Computed values

Formula & Space group & Method & Mass per unit volume [g/cm3] & Cohesive energy [eV per atom] & Density of states at the Fermi energy [per eV per atom] \\
\hline
Co$_{2}$YB$_{5}$C & #44 & DFT (PBE) & 5.74 & 6.26 & 0.40 \\